Ni2Si (Pnma), (102) surface, outer planes as cut: Ni/Ni2/Ni/Ni at depths of 0.0/0.5/0.7/0.8 Å, axes: 5.0 × 3.7 × 7.0 Å / r²SCAN+rVV10//rev-vdW-DF2 (remark: not checked against measurements) / work function 4.66 eV [expt.: Ni2Si (Pnma): work function 4.94 eV]
silicon-rich hydrogenated amorphous silicon nitride (SiN:H) with 13% H (modelled as Si52N56H16), reaction Si-Si + H2O → Si-OH + H-Si of one molecule with one Si-Si bond, at one 2.26 Å bond picked for a low transition state, with the attacked Si bonded to 3 N and 1 Si, and the leaving Si to 3 N and 1 Si at angles of 96°, 109° and 122° to the bond, at the transition state / r²SCAN+rVV10 (remark: the glass is a bond-switching model; the highest of 2 saddles) / Bader charge of the attacked Si 2.98 e / Bader charge of the leaving Si 2.09 e / Bader charge of the molecule's O -1.42 e / Bader charge of the transferred H 0.17 e
hydroxylated α-Al2O3(0001), with 15.3 bridging OH per nm², reaction O-H* + Ir(acac)3 → O-Ir(acac)2* + Hacac (first ligand exchange), 1.37 nm² cell / RPBE//r²SCAN+rVV10 (remark: r2SCAN+rVV10 missed its lab check on barriers; a higher saddle may lie on the way; crowded by its periodic images) / activation barrier (from the adsorbed state) 1.33 eV / reverse barrier (from the adsorbed products) 0.07 eV
CH2NH2_ads → CHNH2_ads + H_ads on silicon-terminated NbSi2(10-12) / rev-vdW-DF2 (remark: this method missed its lab check; the surface itself rearranges) / activation barrier from the adsorbed reactant 1.11 eV